Calculated properties

PET-OMat-S (machine-learned potential) gives Sr3Ru2S7 (C2/m) a lowest optical phonon frequency at Γ (imaginary shown as negative) of -104.1 cm-1.
PBEsol gives Zr3TiO8 (C222) (-0.75% biaxial strain in the (100) plane) an atomic volume of 13 Å^3/atom.